{"formula": "Mn3Pt", "sg": "P-4m2", "case": "+4.5% biaxial strain in the (100) plane", "xc": "WC", "density of states within about 0.4 eV of the Fermi level [states/eV per atom]": 0.926, "largest spin moment on one atom [μB]": 2.982, "experiment": "unstrained Mn3Pt (phase not stated): ordered moment 3 μB (for Mn, 77 K, atomically ordered)"}
{"formula": "rhombohedral GaAgS2", "sg": "R-3m", "xc": "PET-OMat-S (machine-learned potential)", "elastic constant C44 [GPa]": 6.69, "Poisson's ratio (Hill average)": 0.359, "experiment": "GaAgS2 (I-42d): Poisson's ratio 0.37"}
{"formula": "hexagonal SnCdSeTe", "sg": "P63mc", "xc": "HLE17", "mean electron effective mass [m_e]": 0.17}
{"formula": "rhombohedral TlAgO2", "sg": "R-3m", "case": "+3.6% biaxial strain in the (11-20) plane, other dimensions held", "xc": "GGA-PBEsol", "density of states within about 0.2 eV of the Fermi level [states/eV per atom]": 0.276, "mean Fermi velocity [10⁵ m/s]": 2.269, "energy relative to the unstrained cell [meV/atom]": 31.09, "mean in-plane stress, positive in tension [GPa]": 8.113}
{"formula": "rhombohedral OsBaF6", "sg": "R-3m", "case": "at 10 GPa", "xc": "rMS-RPBEl", "net magnetic moment [μB/atom]": 0.25}
{"formula": "CdInGaGeN4", "sg": "I-4", "case": "-1% uniaxial strain along [100]", "xc": "SOGGA11-X", "theoretical band gap [eV]": 3.59}
{"formula": "AlSe", "case": "two-dimensional crystal, -2% biaxial strain in its plane", "xc": "HSE06@PBE", "theoretical band gap [eV]": 2.79}
{"formula": "orthorhombic Cd2Zn2S2SeTe", "sg": "Aem2", "xc": "GGA-PBEsol", "theoretical band gap [eV]": 0.67}
{"formula": "orthorhombic CdMg3RbP3", "sg": "Pmm2", "xc": "GGA-PBEsol", "bulk modulus [GPa]": 31}
{"formula": "NaCl-type LiH", "xc": "DFT-LDA", "bulk modulus [GPa]": 41, "experiment": "bulk modulus 31.3 GPa (single crystal, 298 K, natural Li isotopes, adiabatic)"}
{"formula": "tetragonal SnPd5P", "sg": "P4/mmm", "xc": "r²SCAN", "elastic constant C33 [GPa]": 243.8, "elastic constant C44 [GPa]": 40.73, "Poisson's ratio (Hill average)": 0.379, "longitudinal speed of sound in a polycrystal [km/s]": 4.747, "transverse speed of sound in a polycrystal [km/s]": 2.095, "elastic Debye temperature [K]": 281.5}
{"formula": "CuAg4Zn4", "sg": "I4/mmm", "xc": "GGA-PBEsol", "elastic constant C33 [GPa]": 127.6, "elastic constant C44 [GPa]": 53.23, "Poisson's ratio (Hill average)": 0.409, "longitudinal speed of sound in a polycrystal [km/s]": 3.961, "transverse speed of sound in a polycrystal [km/s]": 1.556, "elastic Debye temperature [K]": 214.0}
{"formula": "ZrMoW", "sg": "Imma", "xc": "LAK", "theoretical band gap [eV]": 0.00}
{"formula": "orthorhombic Al2ZnO4", "sg": "Cmcm", "xc": "r²SCAN", "onset of strong absorption (10 per μm) [eV]": 5.965, "reflectance at 589 nm [%]": 8.861, "refractive index at 589 nm": 1.848, "extinction coefficient at 589 nm": 0.000, "refractive index at 193 nm": 2.114, "extinction coefficient at 193 nm": 0.221, "experiment": "Al2ZnO4 (gahnite (spinel), Fd-3m): refractive index 1.79 (at 589 nm)"}
{"formula": "ZrWCrC", "sg": "P-6m2", "case": "on the lattice of ZrTaCrC", "xc": "PBEsol+DMFT", "largest lasting moment of a d shell in the paramagnet [μB]": 0.523, "largest instantaneous moment of a d shell [μB]": 2.030, "mass enhancement of the quasiparticles": 1.260}
{"formula": "tetragonal Ag2SrS2", "sg": "I4/mmm", "xc": "r²SCAN", "bulk modulus [GPa]": 65}